DFT results

Crystal & Symmetry & Method & Result \\
\hline
Tl4Y3UTe8 & No. 166 & r²SCAN+rVV10 & band centre from the valence band top (filled shells, U 5f) -0.11 eV; electrons per atom (filled shells, Te 5s) 1.7; band centre from the valence band top (filled shells, Te 5s) -11.35 eV; electrons per atom (filled shells, Te 5p) 4.5; band centre from the valence band top (filled shells, Te 5p) -2.85 eV \\
SrLaAgS3 & P21/m & r²SCAN+rVV10 & band centre from the valence band top (filled shells, S 3p) -2.30 eV \\
LiCuIn2Te4 & No. 82 & r²SCAN+rVV10 & band centre from the valence band top (filled shells, Te 5s) -11.10 eV; electrons per atom (filled shells, Te 5p) 4.5; band centre from the valence band top (filled shells, Te 5p) -2.55 eV \\
Cs2NaTl3Cl6 & C2/m & r²SCAN+rVV10 & band centre from the valence band top (filled shells, Cl 3p) -1.41 eV \\
K3Tl2AgBr6 & No. 12 & r²SCAN+rVV10 & band centre from the valence band top (filled shells, Ag 4d) -1.59 eV; electrons per atom (filled shells, Br 4p) 5.6; band centre from the valence band top (filled shells, Br 4p) -1.56 eV \\
SrYAgTeSe2 & No. 63 & r²SCAN+rVV10 & band centre from the valence band top (filled shells, Te 5p) -2.41 eV; electrons per atom (filled shells, Se 4p) 4.9; band centre from the valence band top (filled shells, Se 4p) -2.54 eV \\
Ba2Cu2ThS5 & C2/m & DFT (r2SCAN) & band centre from the valence band top (filled shells, Th 5f) -2.04 eV; electrons per atom (filled shells, S 3p) 5.0; band centre from the valence band top (filled shells, S 3p) -2.97 eV \\
CsTlVS3 & No. 2 & r²SCAN+rVV10 & band centre from the valence band top (filled shells, V 3d) -2.66 eV; electrons per atom (filled shells, S 3p) 4.7; band centre from the valence band top (filled shells, S 3p) -2.93 eV \\